- InAlSc₄N₆ (#12), under uniaxial strain of -1% in the [010] direction: PBEsol cell parameter a 5.481 Å, lattice parameter b 9.275 Å, c 5.472 Å, density 5.143 g/cm^3, mean nearest-neighbour (NN) spacing 2.155 Å, shortest N–neighbor distance in the first coordination shell 2.076 Å
- Ti₃ZrTe₄P₂, two-dimensional crystal, +3% in-plane biaxial strain: PW91 WF 5.05 eV
- Sb₂SeTe₂, two-dimensional crystal: PBE (remark: doubtful) CBM depth below vacuum 4.24 eV
- Al₂InScN₄ (#156), (112̄0) in-plane biaxial strain of -2.25%: PET-MAD-S 1.6 (machine-learned potential) elastic strain energy 11.67 meV/atom, ⟨σ_∥⟩ (tension positive) -6.474 GPa
- Cd3PbS4 (Pm-3m): PBEsol Θ_D (elastic) 271.0 K
- CrCu₄F₇ (#160): PBE+U formation enthalpy -1.78 eV per atom
- Ti₂Mn₄O₉F₂ (#12): PBE+U volume 12.9 Å3/atom
- SrLaNiO4 (Cmcm): r2SCAN magnetization M 0.14 Bohr magnetons per atom
- Al₆As₅Sb (#156): PET-MAD-S 1.6 (machine-learned potential) volume 24.0 Å3/atom
- TiHfC2 (R3m): LDA computed bandgap 0.23 eV
- GST-124, two-dimensional crystal: PBEsol (remark: doubtful) CBM depth below vacuum 4.69 eV
- sodium iodide (#225), +1% equibiaxial strain in (111), other strain components zero: PBEsol mean nearest-neighbour (NN) spacing 3.224 Å, shortest I–neighbor distance in the first coordination shell 3.224 Å, d_max from I to its first coordination shell 3.224 Å
- InScSiGeO₇ (#1), +2.4% equibiaxial strain in (001), other strain components zero: r²SCAN+D3(BJ)-ATM electron band mass 0.44 m_0
- Nb2V2CN3 (Cm), -1% uniaxial strain along [001]: PBEsol density of states N(E) averaged over approximately E_F ± 0.2 eV 0.456 states/eV per atom
- alpha-sodium aluminum dioxide (#166), (0001) in-plane biaxial strain of +2.4%: LDA orientationally averaged effective hole mass (harmonic average) 2.092 m_0
- ScRuBi₂O₆ (#146): PBEsol formation enthalpy -1.71 eV per atom